Simulation summary

r2SCAN gives LaMnN4Zr2 (Cmcm) a 5d-projected electron count per La site in the occupied bands of 1.5, an occupied La 5d band centre relative to EF of -4.14 eV, a 4f-projected electron count per La site in the occupied bands of 0.3, an occupied La 4f band centre relative to EF of -2.80 eV, a 3d-projected electron count per Mn site in the occupied bands of 5.3 and an occupied Mn 3d band centre relative to EF of -3.43 eV.

r2SCAN predicts that AuCa2P (P2_1/m) has a valence-band hole effective mass at an angle of 4° to the reciprocal axis a* of 0.35 m_0, an effective hole mass along a direction tilted 4° from the c axis of 0.81 m_0 and a b-axis hole effective mass of 1.5 m_0.

r2SCAN predicts that Ca2InLa (P4/mmm) has a Ca–Ca nearest-neighbor distance of 3.53 Å and a NN La–In separation of 3.53 Å.

r2SCAN+rVV10 gives Br4LiTl (I-4) a convex hull distance ΔE_hull of 25 meV per atom, a cohesive energy of the solid of 2.59 eV atom⁻¹, a density of 4.69 g/cc and an E_form (SOC) of -0.931 eV atom⁻¹.

r2SCAN gives GaTh (Pnma) a (ρλ)_max (worst transport axis) of 37.8 ×10⁻¹⁶ Ω m² and a degree of spin polarization of the current of 21 %.

r2SCAN gives GdCu2Ge2 (I4/mmm) a highest spin moment in any atom-centred sphere of 7.09 μB.

r2SCAN+U gives Fe2IrO6 (P4_2/mnm) an electronic density of states N(EF) with SO coupling of 0.43 per eV per atom.

HSE06 predicts that F5PtZn (C2/c) has a maximum absolute local magnetic moment on Pt (atomic-sphere integration) of 0.50 μB.

r2SCAN gives Al5Mn (P-62m) an elastic modulus c11 of 167 GPa, an elastic modulus c12 of 49.3 GPa, an elastic modulus c13 of 23.2 GPa, an elastic modulus c33 of 181 GPa and an elastic modulus c44 of 48.1 GPa.

r2SCAN predicts that Cu2SeSiTe2 (Cmc2_1) has a mean Bader charge on copper atoms of 0.27 e, a mean Bader charge on silicon atoms of 1.13 e, a mean Bader charge on tellurium atoms of -0.40 e and a mean Bader charge on selenium atoms of -0.87 e.

r2SCAN+rVV10 shifted to the HSE06 gap predicts that C3H10N2O5 (Pna21) has a refractive index for 589 nm light polarised parallel to the a-axis of 1.58, a refractive index along the b axis at 589 nm of 1.52 and a nc(589 nm) of 1.67.

r2SCAN+U+rVV10 predicts that Br6RbTiV (C2/c) has a convex hull distance ΔE_hull of 40 meV per atom and a density of 3.68 g/cc.

r2SCAN+rVV10 predicts that Ag2Br7Fr3 (I4/mmm) has a Drude plasma energy ħΩ_p of 2.25 eV, a √⟨v_F²⟩ of 5.85 ×10⁵ m/s, a bulk resistivity × electron mean free path of 57.6 ×10⁻¹⁶ Ω m², a smallest principal plasma frequency of 0.21 eV, a maximum plasma frequency of 2.75 eV and a resistivity scaling figure of merit ρλ for the best axis of 38.5 ×10⁻¹⁶ Ω m².

r2SCAN+U+rVV10 predicts that Cu5AsBr12 (C2/m) has a magnetic moment of 0.00 μB per atom.

r2SCAN+rVV10 gives As3BaHfZn (P2_1/m) a mean Ba Bader volume of 27.3 Å^3, a mean Hf Bader volume of 14.2 Å^3, a mean Zn Bader volume of 14.4 Å^3 and a mean As Bader volume of 31.0 Å^3.

r2SCAN gives Ag4CuSe8Sn3 (C2/m) an orbital-resolved DOS at EF for Ag 4d (eV⁻¹ per Ag atom) of 0.072, an orbital-resolved DOS at EF for Cu 3d (eV⁻¹ per Cu atom) of 0.39, an orbital-resolved DOS at EF for Sn 5s (eV⁻¹ per Sn atom) of 0.22, an orbital-resolved DOS at EF for Sn 5p (eV⁻¹ per Sn atom) of 0.061 and an orbital-resolved DOS at EF for Se 4p (eV⁻¹ per Se atom) of 0.32.